First-principles data

- Sn3Au2Pd in R-3c, no. 167: r²SCAN R at λ = 450 nm 70 %, R at λ = 550 nm 77 %, R at λ = 633 nm 76 %, R at λ = 650 nm 75 %
- Zr8Sn in I4/mmm: r²SCAN R at λ = 450 nm 53 %, R at λ = 550 nm 56 %, R at λ = 633 nm 57 %, R at λ = 650 nm 58 %
- PdRh3Ca2Sb4 in P-4m2, no. 115: r²SCAN R at λ = 450 nm 33 %, R at λ = 550 nm 46 %, R at λ = 633 nm 51 %, R at λ = 650 nm 54 %
- Y2CaSi6 in P6/mmm, no. 191: r²SCAN R at λ = 450 nm 61 %, R at λ = 550 nm 67 %, R at λ = 633 nm 71 %, R at λ = 650 nm 72 %
- L21 TiMn2Si: r²SCAN R at λ = 450 nm 54 %, R at λ = 550 nm 54 %, R at λ = 633 nm 54 %, R at λ = 650 nm 53 %
- AgAuGa4 in P4/mmm: r²SCAN R at λ = 450 nm 81 %, R at λ = 550 nm 74 %, R at λ = 633 nm 63 %, R at λ = 650 nm 61 %
- Pd2Ag6Au in P42/mnm: r²SCAN R at λ = 450 nm 52 %, R at λ = 550 nm 57 %, R at λ = 633 nm 62 %, R at λ = 650 nm 63 %
- Mg2AgAu in Fm-3m: r²SCAN R at λ = 450 nm 84 %, R at λ = 550 nm 82 %, R at λ = 633 nm 71 %, R at λ = 650 nm 70 %
- La3BaTe4 in Cmmm, no. 65: r2SCAN+rVV10 R at λ = 450 nm 17 %, R at λ = 550 nm 9 %, R at λ = 633 nm 20 %, R at λ = 650 nm 22 %
- Zn2AgCu2 in P4/mbm, no. 127: r²SCAN R at λ = 450 nm 62 %, R at λ = 550 nm 65 %, R at λ = 633 nm 73 %, R at λ = 650 nm 73 %
- LaPt2InSi in P4/nmm: r²SCAN R at λ = 450 nm 41 %, R at λ = 550 nm 46 %, R at λ = 633 nm 47 %, R at λ = 650 nm 47 %
- YbPtIn in P-62m: r²SCAN R at λ = 450 nm 44 %, R at λ = 550 nm 50 %, R at λ = 633 nm 59 %, R at λ = 650 nm 59 %
- Au3RhNb12 in Pmmm, no. 47: r²SCAN R at λ = 450 nm 66 %, R at λ = 550 nm 65 %, R at λ = 633 nm 65 %, R at λ = 650 nm 66 %
- ordered Mg0.5Zn0.5 in Pnma, no. 62: r²SCAN R at λ = 450 nm 82 %, R at λ = 550 nm 81 %, R at λ = 633 nm 78 %, R at λ = 650 nm 78 %
- Ga2Pt3NiSc2 in P3m1, no. 156: r²SCAN R at λ = 450 nm 42 %, R at λ = 550 nm 48 %, R at λ = 633 nm 54 %, R at λ = 650 nm 54 %
- Ni9Ti2Ge in P4/mmm, no. 123: r²SCAN R at λ = 450 nm 63 %, R at λ = 550 nm 62 %, R at λ = 633 nm 66 %, R at λ = 650 nm 68 %
- Y3ScIr8 in R3m: r²SCAN R at λ = 450 nm 70 %, R at λ = 550 nm 66 %, R at λ = 633 nm 68 %, R at λ = 650 nm 67 %
- GaSc2Ge in Amm2, no. 38: r²SCAN R at λ = 450 nm 43 %, R at λ = 550 nm 47 %, R at λ = 633 nm 41 %, R at λ = 650 nm 41 %
- InZnZrMg in Pmmm, no. 47: r²SCAN R at λ = 450 nm 45 %, R at λ = 550 nm 50 %, R at λ = 633 nm 49 %, R at λ = 650 nm 48 %
- Au3Sr in Pnma, no. 62: r²SCAN R at λ = 450 nm 44 %, R at λ = 550 nm 50 %, R at λ = 633 nm 58 %, R at λ = 650 nm 59 %
- FeCuGe in P4/nmm: r²SCAN R at λ = 450 nm 54 %, R at λ = 550 nm 50 %, R at λ = 633 nm 51 %, R at λ = 650 nm 51 %
- MnFr2I6 in Fm-3m, no. 225: r2SCAN+U+rVV10 R at λ = 450 nm 9 %, R at λ = 550 nm 12 %, R at λ = 633 nm 6 %, R at λ = 650 nm 5 %
- Mg3SrBa2 in P4/mmm, no. 123: r²SCAN R at λ = 450 nm 55 %, R at λ = 550 nm 55 %, R at λ = 633 nm 51 %, R at λ = 650 nm 50 %
- Al4RuSr in Pmma, no. 51: r²SCAN R at λ = 450 nm 49 %, R at λ = 550 nm 49 %, R at λ = 633 nm 45 %, R at λ = 650 nm 44 %